an O vacancy near the interface of amorphous Al2O3 on amorphous SiO2, 2.1 Å into the amorphous Al2O3 from interface 2, at a site bonded to 3 Al
functional: r2SCAN meta-GGA
remark: one site in one model; includes a wider rearrangement of the stack; not converged with the cell's size; a lower structure may be missing; the same calculation in HSE06 missed its lab check
defect level (+2/0) above EV of a-Al₂O₃: 2.27 eV